DFT results

We ran vdW-DF2 on O-site Se (Se<sub>O</sub>) (site 4 of 4) in UCu<sub>2</sub>P<sub>2</sub>O<sub>10</sub> in C2/m, monoclinic (1 in 20) and found that its net spin magnetization integrated over the cell is 0.001 μ_B and its maximum local spin moment is 0.603 μ_B.

When a neutral Cl interstitial in KTlCl2 in R-3m (28-atom cell) is calculated with DFT (LDA), the net spin magnetization integrated over the cell is 0.999 μ_B and the maximum local spin moment is 0.185 μ_B.

When a neutral missing As atom (V<sub>As</sub>) (site 2 of 5) in In<sub>8</sub>P<sub>3</sub>As<sub>5</sub> in P3m1, trigonal (48-atom cell) is calculated with DFT-HSE06 (remark: doubtful), the net spin magnetization integrated over the cell is 1 μ_B.

When a neutral Cd antisite on the Te site (Cd<sub>Te</sub>) (site 3 of 3) in CdHgSTe in P3m1, trigonal (36-atom cell) is calculated with DFT-r2SCAN, the net spin magnetization integrated over the cell is 0.000 μ_B and the maximum local spin moment is 0.000 μ_B.

When Ru-site Os (Os<sub>Ru</sub>) in CaRuO<sub>4</sub> in I4<sub>1</sub>/amd, tetragonal (1 in 8) is calculated with DFT-r2SCAN, the net spin magnetization integrated over the cell is 0.000 μ_B and the maximum local spin moment is 0.892 μ_B.

We ran r²SCAN+D4 on Ag-site Cd (Cd<sub>Ag</sub>) in KAgF<sub>4</sub> in I4/mcm, tetragonal (1 in 4) and found that its net spin magnetization integrated over the cell is 1 μ_B and its maximum local spin moment is 0.234 μ_B.

When Au-site Pd (Pd<sub>Au</sub>) (site 3 of 3) in NiAu<sub>3</sub> in I4/mmm, tetragonal (8.33% Pd) is calculated with r²SCAN+rVV10 (remark: doubtful), the net spin magnetization integrated over the cell is 0.009 μ_B and the maximum local spin moment is 0.857 μ_B.

We ran DFT-PBEsol on Cu-site Ti (Ti<sub>Cu</sub>) in cubic Cu<sub>3</sub>N (1 in 24) (remark: doubtful: the cell isn't fully relaxed) and found that its net spin magnetization integrated over the cell is 0.199 μ_B and its maximum local spin moment is 0.075 μ_B.

When Mg-site Mn (Mn<sub>Mg</sub>) in geikielite (MgTiO<sub>3</sub>) (1 in 8) is calculated with DFT-PBEsol, the net spin magnetization integrated over the cell is 5 μ_B and the maximum local spin moment is 4.005 μ_B.

We ran DFT-HSE06 on Mg-site Sc (Sc<sub>Mg</sub>) in MgNbOsGa in F-43m, cubic (1 in 8) (remark: doubtful) and found that its net spin magnetization integrated over the cell is 0.250 μ_B and its maximum local spin moment is 0.037 μ_B.

When a neutral Cu interstitial in NbCl3Br in C2/m (30-atom cell) is calculated with TASK, the net spin magnetization integrated over the cell is 1 μ_B and the maximum local spin moment is 0.396 μ_B.

We ran BEEF-vdW on Au-site Mn (Mn<sub>Au</sub>) in Rb<sub>2</sub>AuBi in Cmcm, orthorhombic (1 in 8) and found that its net spin magnetization integrated over the cell is 4.002 μ_B and its maximum local spin moment is 3.890 μ_B.